Calculated properties

Crystal, Space group, System, Theory, Remark, Result
Y8Bi3SbTe4, R-3m, "Br on the Te site (site 1 of 2), 1 in 8", r2SCAN, -, DOS within ~0.4 eV of E_F 0.438 states/eV per atom
SnGe8Si3, P3m1, "As substituting for Ge (site 1 of 8), 1 in 32", WC, doubtful: it includes the strain energy of another functional's geometry, substitution energy 0.36 eV
SnSb3Te6, Cm, "two-dimensional structure, 2 layers", HSE06+D3(BJ), -, computed band-gap energy 0.00 eV
Cu2ZnGeTe4, I-42m, "Pb substituting for Ge, 1 in 4", PBEsol, -, substitution energy 0.22 eV
HgZn4S3Se2, Imm2, "(100) surface, 5.9 Å film", HSE06, -, computed minimum direct band gap 2.568 eV
magnesium bismuth oxide (MgBi4O8), P1, "Se on the Bi site (site 3 of 4), 1 in 8", PET-MAD-S 1.6 (machine-learned potential), -, substitution energy 0.16 eV
Mg4PdAg2 intermetallic, R-3m, -, TPSS, -, DOS within ~0.4 eV of E_F 0.330 states/eV per atom
Pd4Cu intermetallic, I4/mmm, "(110) face, 3.9 Å film", HSE06, doubtful, DOS within ~0.2 eV of E_F 0.700 states/eV per atom
Ba3HfFe2O9, P-3m1, "neutral Fe vacancy, 30-atom cell, from the pure elements", optPBE-vdW, doubtful: it includes the strain energy of another functional's geometry, ΔE_f 6.00 eV
Ba3Sc2O6, I4/mmm, -, r2SCAN, -, cell parameter a 4.157 Å; cell parameter along the c axis 21.41 Å; mass per unit volume 5.368 g/cm3; avg. NN distance r_NN 2.215 Å; mean interatomic distance between scandium and its 5 nearest neighbouring atoms 2.082 Å
Cd3Zn3S2Se4, Cm, "As on the S site (site 2 of 2), 1 in 6", r2SCAN, "doubtful: the moment doesn't fit the electron count, so bands are partly filled on this k-mesh", computed widest band gap in the vicinity of the Fermi level 1.153 eV; computed energy of the lowest unoccupied state relative to the highest occupied state 0.000 eV
ordered SrPdSi0.5Ge2.5, Amm2, -, PBEsol, -, formation energy per atom -0.61 eV/atom
K2CaSnO4, P2/m, "neutral K vacancy (site 1 of 2), 32-atom cell, from the pure elements", r2SCAN, -, ΔE_f 3.26 eV
CoNi2B, Cmcm, "(110) surface, 10.3 Å film", PBEsol, -, computed band-gap energy 0.00 eV
nickel silver zinc fluoride (Ni2AgZnF8), Cmmm, -, TM, "not the ground state; doubtful: the average over energy may be far from the value at the Fermi level itself, and can even change the other way", DOS within ~0.4 eV of E_F 0.436 states/eV per atom; spin polarisation near the Fermi level -12.78 %
ordered Pb2SnS1.5Se1.5, P1, -, LDA, -, computed widest band gap in the vicinity of the Fermi level 0.210 eV; computed energy of the lowest unoccupied state relative to the highest occupied state 0.210 eV
Zr4NbCN4, Cm, "neutral vacancy on the Zr sublattice (site 1 of 4), 30-atom cell", HSE06, -, DOS within ~0.4 eV of E_F 0.214 states/eV per atom
PdIn, Pm-3m, "Sc substituting for In, 1 in 16", WC, doubtful: it includes the strain energy of another functional's geometry, substitution energy -1.47 eV
ordered Ga0.5Al0.5P, C2/m, -, HSE06, -, cell parameter a 13.11 Å; cell length b 3.856 Å; cell parameter along the c axis 6.678 Å; mass per unit volume 3.166 g/cm3; avg. NN distance r_NN 2.297 Å; interaxial angle β in the conventional cell 99.78 degrees
YSeF, Pnma, "P on the Se site, 1 in 8", PBEsol, "doubtful: the moment doesn't fit the electron count, so bands are partly filled on this k-mesh", net spin magnetic moment per cell 0.778 Bohr magnetons; largest local magnetic moment (spin contribution) 0.198 Bohr magnetons
ordered Mg0.75Hg0.25Te, P-43m, "In on the Hg site, 1 in 4", AM05, -, computed widest band gap in the vicinity of the Fermi level 0.995 eV; computed energy of the lowest unoccupied state relative to the highest occupied state 0.000 eV
ordered CdS0.2Se0.8 (100) surface, Immm, 3.9 Å film, SevenNet-l3i5 (machine-learned potential), -, specific surface energy 0.21 J/m²
Sr3Al2Sn2 intermetallic, Immm, "(100) face, 8.9 Å film", r2SCAN, -, E_vac − E_F 3.35 eV
Sn4Ge2S3Te3, Pm, -, r2SCAN, -, cell parameter a 7.217 Å; cell length b 4.183 Å; cell parameter along the c axis 11.12 Å